First-principles data

Crystal & Space group & Functional & net magnetic moment μ [μB per atom] \\
\hline
B₃O₄F & No. 36 & DFT-r2SCAN & 0.00 \\
ZnMnO₃ & No. 161 & DFT-PBE & 0.00 \\